Simulation summary

When Be on the Ga site next to Mn on the Ga site in wurtzite GaN (P6_3mc, hexagonal) (charge -1, spin 2, about Cs symmetry, nucleus: Ga with 4 N at 1.95 to 1.96 Å, 3.18 Å from the atom with the most spin) is calculated with PBEsol on HSE06 geometries (remark: the isotropic part lacks core polarization), the ⁶⁹Ga isotropic hyperfine coupling is 12.8 MHz and the dipolar hyperfine coupling T(⁶⁹Ga) (A∥ = A_iso + 2T) is 0.75 MHz.